formula & system & functional & remark & surface stress along the cell's 5.25 Å edge (positive if tensile) [N/m] & surface stress perpendicular to the cell's 5.25 Å edge (positive if tensile) [N/m] & magnitude of the shear surface stress along the cell's 5.25 Å edge [N/m] \\
\hline
freestanding HfO2 membrane with (110) faces and 8 cation layers, derived from the monoclinic P21/c polymorph & 3 H2O adsorbed on each surface per 38 Å² cell & r2SCAN+rVV10 & not checked against measurements & 0.72 & 0.17 & 0.44 \\